Task: estimate the derived from G0W0 with the Bethe-Salpeter equation (from r²SCAN) result for ScHBr2 in P63/mmc.
Answer: theoretical mismatch between the optical gap and 4.4 eV 0.55 eV